First-principles data

With PET-MAD-S 1.6 (machine-learned potential), we obtain for WMo7 (P2/m) (-2.4% biaxial strain in the (100) plane) an average volume per atom of 15.4 Å^3/atom.